Simulation summary

| crystal | symmetry | system | theory | theoretical band gap [eV] |
|---|---|---|---|---|
| Br₆Tl₂Zr | - | (001) film, about 12 Å thick (on the ordered crystal's own axes), with I for the outermost Br | HSE | 3.30 |
| CaMgCu | P-62m | (10-10) surface, 19.5 Å film | HSE | 0.00 |
| Ga₄ScTa₂ | I4/mmm, #139 | - | GGA-PBEsol | 0.00 |
| IrPdSi₂(010) slab | Pmc2₁, #26 | 18.2 Å film | r2SCAN+SOC | 0.00 |